Calculated properties

## MnRh2O4 [Fd-3m, no. 227]
r²SCAN results
modulus of rigidity: 51 GPa
Young modulus: 141 GPa

## C6H8O2N3Cl [P21/c, no. 14]
r2SCAN+D4 results
modulus of rigidity: 6 GPa
Young modulus: 15 GPa

## MgAs2 [I4122, no. 98]
r²SCAN results
modulus of rigidity: 20 GPa
Young modulus: 53 GPa

## scheelite calcium tungsten oxide
r2SCAN+U results
modulus of rigidity: 38 GPa
Young modulus: 99 GPa
experimental value: shear modulus = 37.4 GPa (scheelite, single crystal, 298 K, isotropic average), Young's modulus = 96 GPa